First-principles data

formula  symmetry  case  theory  result
TiNbO4  I-4m2, no. 119  (100)-oriented surface, thickness t = 5.9 Å  PBE  mean distance to the nearest neighbour 1.908 Å; distance between the film's outermost nuclei 4.798 Å; shortest distance between two atoms 1.810 Å
TaMo  -  (100) film, about 10 Å thick, with Ti for the outermost Ta  PBE  mean distance to the nearest neighbour 2.694 Å; height between the outermost atoms 7.888 Å; distance from a replaced site to the nearest atom of the rest of the film 2.680 Å
HfZrNbN3  P3m1  (11-20) surface, 4.8 Å film  r2SCAN  mean distance to the nearest neighbour 2.145 Å; distance between the film's outermost nuclei 3.148 Å; shortest distance between two atoms 2.098 Å
boron nitride (BN)  Fmm2, no. 42  atomically thin sheet, 4L  rev-vdW-DF2  mean distance to the nearest neighbour 1.450 Å; height between the outermost atoms 9.964 Å; mean spacing of the layers 3.321 Å
zircon-type YAsO4  I41/amd  (110) surface, 7.5 Å film  r2SCAN  mean distance to the nearest neighbour 1.796 Å; distance between the film's outermost nuclei 6.928 Å; shortest distance between two atoms 1.693 Å
CrB-type yttrium monosilicide  -  (100)-oriented surface, thickness t = 6.4 Å  PBE  mean distance to the nearest neighbour 2.685 Å; distance between the film's outermost nuclei 4.274 Å; shortest distance between two atoms 2.406 Å
In2GaAl2Sb5  R3m, no. 160  (11-20)-oriented surface, thickness t = 6.8 Å  PBE  mean distance to the nearest neighbour 2.742 Å; distance between the film's outermost nuclei 5.309 Å; shortest distance between two atoms 2.670 Å
HfZr2TaS8  P2, no. 3  atomically thin sheet, 2L  PBE+D3(BJ)  mean distance to the nearest neighbour 2.498 Å; height between the outermost atoms 8.784 Å; mean spacing of the layers 5.763 Å
Ta2NbCN2  Amm2, no. 38  (010)-oriented surface, thickness t = 9.2 Å  PBE  mean distance to the nearest neighbour 2.059 Å; distance between the film's outermost nuclei 8.288 Å; shortest distance between two atoms 1.978 Å
niobium diantimonide (NbSb2)  C2/m, no. 12  (110)-oriented surface, thickness t = 13.4 Å  PBEsol  mean distance to the nearest neighbour 2.819 Å; distance between the film's outermost nuclei 12.38 Å; shortest distance between two atoms 2.743 Å
cadmium(II) sulfide (CdS)  P63/mmc, no. 194  (10-10)-oriented surface, thickness t = 13.2 Å  r2SCAN  mean distance to the nearest neighbour 2.700 Å; distance between the film's outermost nuclei 12.18 Å; shortest distance between two atoms 2.672 Å
Li5Al4  P-3m1  (10-10) surface, 7.7 Å film  PBEsol  mean distance to the nearest neighbour 2.685 Å; distance between the film's outermost nuclei 6.463 Å; shortest distance between two atoms 2.653 Å
indium metal (In)  Fm-3m, no. 225  (001)-oriented surface, thickness t = 7.0 Å  PBEsol  mean distance to the nearest neighbour 3.265 Å; distance between the film's outermost nuclei 4.575 Å; shortest distance between two atoms 3.265 Å
1T-tantalum(IV) sulfide  -  atomically thin sheet, 3L  PBE+D3(BJ)  mean distance to the nearest neighbour 2.468 Å; height between the outermost atoms 14.69 Å; mean spacing of the layers 5.798 Å
Mg2Zn3O5  C2/m  (100) surface, 10.2 Å film  PBE  mean distance to the nearest neighbour 2.076 Å; distance between the film's outermost nuclei 9.470 Å; shortest distance between two atoms 2.014 Å
CdAl5  P2/m  (001) surface, 21.6 Å film  PBE  mean distance to the nearest neighbour 2.868 Å; distance between the film's outermost nuclei 19.49 Å; shortest distance between two atoms 2.821 Å